Calculated properties

WMoN2 [P-6m2], on the lattice of NbMoN2; PBEsol (remark: doubtful: the result may have an error that comes from the set-up or the analysis); elastic tensor component C<sub>11</sub>: 581.7 GPa; elastic tensor component C<sub>12</sub>: 172.2 GPa; elastic tensor component C<sub>13</sub>: 227.4 GPa; elastic tensor component C<sub>33</sub>: 687.4 GPa
SrGeBr6 [Fm-3m]; rev-vdW-DF2; elastic tensor component C<sub>11</sub>: 50.17 GPa; elastic tensor component C<sub>12</sub>: 3.78 GPa; elastic tensor component C<sub>44</sub>: -0.01 GPa
MoAl2 [I4/mmm]; HSE06 (remark: doubtful: the cell is unstable against strain in DFT); elastic tensor component C<sub>11</sub>: 86.43 GPa; elastic tensor component C<sub>12</sub>: 262.2 GPa; elastic tensor component C<sub>13</sub>: 101.6 GPa; elastic tensor component C<sub>33</sub>: 227.0 GPa; elastic tensor component C<sub>44</sub>: 86.56 GPa
hexagonal Al<sub>3</sub>Ga<sub>2</sub>PdZn<sub>3</sub> [P-62m]; HSE06 (remark: doubtful: the cell is unstable against strain in DFT); elastic tensor component C<sub>11</sub>: 137.6 GPa; elastic tensor component C<sub>12</sub>: 71.52 GPa; elastic tensor component C<sub>13</sub>: 69.31 GPa; elastic tensor component C<sub>33</sub>: 75.92 GPa; elastic tensor component C<sub>44</sub>: -23.75 GPa
tetragonal SnMgNa<sub>2</sub>S<sub>4</sub> [I-42m]; BLYP+D3; elastic tensor component C<sub>11</sub>: 35.61 GPa; elastic tensor component C<sub>12</sub>: 35.75 GPa; elastic tensor component C<sub>13</sub>: 8.15 GPa; elastic tensor component C<sub>33</sub>: 97.39 GPa; elastic tensor component C<sub>44</sub>: 5.15 GPa
cubic PbCo<sub>2</sub>Fe [Fm-3m], at the lattice parameters of FeCo<sub>2</sub>Ga; SevenNet-0 (machine-learned potential); elastic tensor component C<sub>11</sub>: 284.6 GPa; elastic tensor component C<sub>12</sub>: 291.2 GPa; elastic tensor component C<sub>44</sub>: 91.64 GPa
tetragonal HfMgO<sub>3</sub> [P4mm]; PBEsol (remark: doubtful: the cell is unstable against strain in DFT); elastic tensor component C<sub>11</sub>: 238.7 GPa; elastic tensor component C<sub>12</sub>: 28.50 GPa; elastic tensor component C<sub>13</sub>: 103.3 GPa; elastic tensor component C<sub>33</sub>: 146.8 GPa; elastic tensor component C<sub>44</sub>: -71.35 GPa
rhombohedral CuAuSO [R3m]; PBEsol (remark: doubtful: the cell is unstable against strain in DFT); elastic tensor component C<sub>11</sub>: 67.66 GPa; elastic tensor component C<sub>12</sub>: 94.87 GPa; elastic tensor component C<sub>13</sub>: 98.13 GPa; elastic tensor component C<sub>33</sub>: 218.3 GPa; elastic tensor component C<sub>44</sub>: 2.26 GPa
rhombohedral InLiO<sub>2</sub> [R-3m]; SevenNet-l3i5 (machine-learned potential) (remark: doubtful: the cell is unstable against strain in DFT); elastic tensor component C<sub>11</sub>: 160.6 GPa; elastic tensor component C<sub>12</sub>: 59.37 GPa; elastic tensor component C<sub>13</sub>: 49.86 GPa; elastic tensor component C<sub>33</sub>: 240.0 GPa; elastic tensor component C<sub>44</sub>: -13.56 GPa
rhombohedral KIBr<sub>2</sub> [R-3m]; PET-OMat-S (machine-learned potential); elastic tensor component C<sub>11</sub>: 4.44 GPa; elastic tensor component C<sub>12</sub>: 5.97 GPa; elastic tensor component C<sub>13</sub>: 6.38 GPa; elastic tensor component C<sub>33</sub>: 22.87 GPa; elastic tensor component C<sub>44</sub>: -3.12 GPa
rhombohedral Ru<sub>3</sub>Pt<sub>5</sub>Co<sub>2</sub>Si<sub>5</sub> [R3m]; PET-OMat-S (machine-learned potential); elastic tensor component C<sub>11</sub>: 171.4 GPa; elastic tensor component C<sub>12</sub>: 162.9 GPa; elastic tensor component C<sub>13</sub>: 169.2 GPa; elastic tensor component C<sub>33</sub>: 207.5 GPa; elastic tensor component C<sub>44</sub>: -3.83 GPa
rhombohedral CoTa<sub>2</sub>W [R-3m]; EAM (force field); elastic tensor component C<sub>11</sub>: 232.6 GPa; elastic tensor component C<sub>12</sub>: 119.6 GPa; elastic tensor component C<sub>13</sub>: 80.24 GPa; elastic tensor component C<sub>33</sub>: 267.8 GPa; elastic tensor component C<sub>44</sub>: 15.55 GPa
TaTiNi2 [P4/mmm]; PET-OMat-S (machine-learned potential); elastic tensor component C<sub>11</sub>: 259.5 GPa; elastic tensor component C<sub>12</sub>: 112.0 GPa; elastic tensor component C<sub>13</sub>: 145.6 GPa; elastic tensor component C<sub>33</sub>: 226.6 GPa; elastic tensor component C<sub>44</sub>: 47.71 GPa
tetragonal Al<sub>2</sub>Ga<sub>3</sub>N<sub>2</sub>Sb<sub>3</sub> [I-4m2]; MACE-MPA-0 (machine-learned potential) (remark: doubtful: it relaxed to a cell whose proportions differ from the given one's by over 8%); elastic tensor component C<sub>11</sub>: 79.97 GPa; elastic tensor component C<sub>12</sub>: 81.81 GPa; elastic tensor component C<sub>13</sub>: 68.73 GPa; elastic tensor component C<sub>33</sub>: 101.7 GPa; elastic tensor component C<sub>44</sub>: 16.82 GPa
Rh3Ga [Fm-3m]; PBEsol (remark: doubtful: the cell is unstable against strain in DFT); elastic tensor component C<sub>11</sub>: 93.25 GPa; elastic tensor component C<sub>12</sub>: 292.5 GPa; elastic tensor component C<sub>44</sub>: -8.67 GPa
tetragonal InCd<sub>6</sub>Sb [I4/mmm]; HSE06; elastic tensor component C<sub>11</sub>: 49.60 GPa; elastic tensor component C<sub>12</sub>: 47.20 GPa; elastic tensor component C<sub>13</sub>: 34.86 GPa; elastic tensor component C<sub>33</sub>: 71.93 GPa; elastic tensor component C<sub>44</sub>: -3.22 GPa
cubic GaCoPdHf [F-43m]; MACE-MPA-0 (machine-learned potential); elastic tensor component C<sub>11</sub>: 169.2 GPa; elastic tensor component C<sub>12</sub>: 169.0 GPa; elastic tensor component C<sub>44</sub>: 47.20 GPa
GeSe2 [I-42d], on the lattice of GeS2; PBEsol; elastic tensor component C<sub>11</sub>: 70.21 GPa; elastic tensor component C<sub>12</sub>: 6.73 GPa; elastic tensor component C<sub>13</sub>: 44.41 GPa; elastic tensor component C<sub>33</sub>: 51.16 GPa; elastic tensor component C<sub>44</sub>: 39.57 GPa
cubic SnCd<sub>3</sub>O [Pm-3m]; SevenNet-0 (machine-learned potential); elastic tensor component C<sub>11</sub>: 82.61 GPa; elastic tensor component C<sub>12</sub>: 63.15 GPa; elastic tensor component C<sub>44</sub>: -2.40 GPa
TiAuAg [I4mm], on the lattice of ScAuAg; MACE-MPA-0 (machine-learned potential); elastic tensor component C<sub>11</sub>: 49.14 GPa; elastic tensor component C<sub>12</sub>: 71.82 GPa; elastic tensor component C<sub>13</sub>: 53.04 GPa; elastic tensor component C<sub>33</sub>: 158.1 GPa; elastic tensor component C<sub>44</sub>: 43.73 GPa
tetragonal Ga<sub>4</sub>CuMn<sub>5</sub> [P4/mmm]; PET-OMat-S (machine-learned potential); elastic tensor component C<sub>11</sub>: 46.01 GPa; elastic tensor component C<sub>12</sub>: 144.7 GPa; elastic tensor component C<sub>13</sub>: 79.97 GPa; elastic tensor component C<sub>33</sub>: 157.8 GPa; elastic tensor component C<sub>44</sub>: 54.72 GPa
cubic BiCuCo [F-43m]; WC (remark: doubtful: the cell is unstable against strain in DFT); elastic tensor component C<sub>11</sub>: 64.78 GPa; elastic tensor component C<sub>12</sub>: 93.86 GPa; elastic tensor component C<sub>44</sub>: -20.08 GPa
rhombohedral TaLaBa<sub>2</sub>O<sub>6</sub> [R-3]; MACE-MPA-0 (machine-learned potential) (remark: doubtful: the cell is unstable against strain in DFT); elastic tensor component C<sub>11</sub>: 147.3 GPa; elastic tensor component C<sub>12</sub>: 152.9 GPa; elastic tensor component C<sub>13</sub>: 86.75 GPa; elastic tensor component C<sub>33</sub>: 178.4 GPa; elastic tensor component C<sub>44</sub>: -16.13 GPa
BaSrCo4C4 [I422]; PBEsol (remark: doubtful: the cell is unstable against strain in DFT); elastic tensor component C<sub>11</sub>: 175.8 GPa; elastic tensor component C<sub>12</sub>: 287.7 GPa; elastic tensor component C<sub>13</sub>: 32.08 GPa; elastic tensor component C<sub>33</sub>: 75.80 GPa; elastic tensor component C<sub>44</sub>: 7.66 GPa
SbNi8CuSn2 [P3m1]; PET-OMat-S (machine-learned potential); elastic tensor component C<sub>11</sub>: 247.3 GPa; elastic tensor component C<sub>12</sub>: 132.7 GPa; elastic tensor component C<sub>13</sub>: 96.98 GPa; elastic tensor component C<sub>33</sub>: 280.1 GPa; elastic tensor component C<sub>44</sub>: 23.50 GPa
rhombohedral CrTe<sub>2</sub>F [R-3m]; PET-OMat-S (machine-learned potential); elastic tensor component C<sub>11</sub>: 18.72 GPa; elastic tensor component C<sub>12</sub>: 52.75 GPa; elastic tensor component C<sub>13</sub>: 28.34 GPa; elastic tensor component C<sub>33</sub>: 128.2 GPa; elastic tensor component C<sub>44</sub>: 1.27 GPa
tetragonal InCr [P4/nmm]; MACE-MPA-0 (machine-learned potential) (remark: not the ground state); elastic tensor component C<sub>11</sub>: 120.9 GPa; elastic tensor component C<sub>12</sub>: 34.25 GPa; elastic tensor component C<sub>13</sub>: 32.26 GPa; elastic tensor component C<sub>33</sub>: 63.59 GPa; elastic tensor component C<sub>44</sub>: -67.71 GPa
trigonal HfCaN<sub>2</sub>O<sub>8</sub> [P-3]; MACE-MPA-0 (machine-learned potential); elastic tensor component C<sub>11</sub>: 88.26 GPa; elastic tensor component C<sub>12</sub>: 57.26 GPa; elastic tensor component C<sub>13</sub>: 47.26 GPa; elastic tensor component C<sub>33</sub>: 102.0 GPa; elastic tensor component C<sub>44</sub>: 2.51 GPa
tetragonal In<sub>3</sub>Y<sub>6</sub>O<sub>2</sub> [I4/mmm]; SevenNet-l3i5 (machine-learned potential); elastic tensor component C<sub>11</sub>: 121.3 GPa; elastic tensor component C<sub>12</sub>: 77.24 GPa; elastic tensor component C<sub>13</sub>: 47.20 GPa; elastic tensor component C<sub>33</sub>: 101.0 GPa; elastic tensor component C<sub>44</sub>: -6.64 GPa
Ag2CaGe [Fm-3m]; PET-OMAD-S (machine-learned potential); elastic tensor component C<sub>11</sub>: 62.97 GPa; elastic tensor component C<sub>12</sub>: 68.41 GPa; elastic tensor component C<sub>44</sub>: 15.16 GPa
Ir2GaB2 [I4/mmm]; PET-OMAD-S (machine-learned potential); elastic tensor component C<sub>11</sub>: 215.1 GPa; elastic tensor component C<sub>12</sub>: 300.1 GPa; elastic tensor component C<sub>13</sub>: 212.1 GPa; elastic tensor component C<sub>33</sub>: 339.8 GPa; elastic tensor component C<sub>44</sub>: 117.8 GPa
tetragonal FeNi<sub>2</sub>Nb [P4/mmm]; SevenNet-0 (machine-learned potential) (remark: doubtful: the cell is unstable against strain in DFT); elastic tensor component C<sub>11</sub>: 167.7 GPa; elastic tensor component C<sub>12</sub>: 200.3 GPa; elastic tensor component C<sub>13</sub>: 123.0 GPa; elastic tensor component C<sub>33</sub>: 255.7 GPa; elastic tensor component C<sub>44</sub>: 39.68 GPa